Compound	Space group	Case	Theory	V/N [Å³/atom]
TaTiRu10	#44	-	HSE06	14
Ag2CdGeSeTe3	Cm	+2% uniaxial strain along [100]	Hartree-Fock	35